formula; case; theory; remark; ionization potential [eV]
KO3Cl; thin (010)-oriented layer, about 8 Å thick, with selenium in place of the outermost oxygen; r2SCAN meta-GGA; -; 6.03
argutite (GeO2); (100) facet, 4.4 Å thin film; TPSS; -; 8.65
anatase HfO2 (001) surface; 13.1 Å thin film; DFT (PBE); -; 5.88
ordered Hf0.5Zr0.5PI0.25Cl0.75; atomically thin sheet; DFT (PBEsol); doubtful; 5.63